Computed values

Compound & Case & Method & Remark & Vibrational frequency in the harmonic approximation [cm⁻¹] \\
\hline
α-cristobalite SiO2(101) with 4.9 single silanols per nm² & band of the bend of OH bonded to Hf and Si (one mode per cell) at the reacting site after the step O-HfI3* + H2O → O-HfI2(OH)* + HI (earlier: HfI4 binds at O-H and loses I as HI), 1.6 nm² cell & DFT (PBEsol) & such values missed their lab check in r2SCAN+rVV10; the product may have lower forms & 1274 \\
bare m-HfO$_2$($\bar{1}$11) & gain peak (mostly the antisymmetric C-H stretch of CH3 bonded to N) in the infrared difference spectrum (after less before, reacting groups only, field normal to the surface, 20 cm-1 line width) of the step SiMe2(NMe2)2 → SiMe2(NMe2)* + NMe2*, 1.3 nm² supercell & r2SCAN+rVV10 & such values missed their lab check in r2SCAN+rVV10; the product may have lower forms & 3035 \\